{"compound": "a 4-layer stack of WSe2 in AbA BcB CaC AcA stacking", "system": "sites lettered from the bottom, anions in capitals", "method": "rev-vdW-DF2", "remark": "not checked against measurements", "valence band maximum with respect to the top-surface vacuum level [eV]": -5.128, "E_CBM w.r.t. the vacuum above the top surface [eV]": -4.046}
{"compound": "3-layer MoSe2 slab with the stacking sequence AbA BcB CaC", "system": "sites lettered from the bottom, anions in capitals", "method": "rev-vdW-DF2 with spin-orbit coupling", "remark": "not checked against measurements", "absolute Γ-point VBM position (referenced to the vacuum above) [eV]": -5.302, "layer-projected weight of the valence band maximum (VBM) on layer 1 from the bottom [%]": 14, "layer-projected weight of the valence band maximum (VBM) on layer 2 from the bottom [%]": 58, "layer-projected weight of the valence band maximum (VBM) on layer 3 from the bottom [%]": 28, "E_CBM at wave vector 0.56 × ΓK w.r.t. the vacuum above the top surface [eV]": -4.314, "contribution of layer 1 from the bottom to the conduction band minimum [%]": 38}